First-principles data

Within optB86b-vdW, an antiparallel bilayer of CdBr2 on InSe sliding from AbbA BaC to AbbA CbA stacking (sites lettered from the bottom, anions in capitals, strained to a common lattice) (remark: not checked against measurements; sensitive to the choice of valence shells) is found to have an interlayer binding energy (in AbbA CbA stacking) of 16.94 meV/Å², a sliding barrier (out of AbbA CbA stacking) of 17.79 meV per unit cell, a sliding barrier per area (out of AbbA CbA stacking) of 1.282 meV/Å², a sliding barrier (out of AbbA BaC stacking) of 14.75 meV per unit cell and a peak interlayer shear stress (out of AbbA CbA stacking) of 276 MPa.